Computed values

crystal	theory	interface energy [J/m²]
Zr2Si on GaAs(110)	DFT-r2SCAN	0.43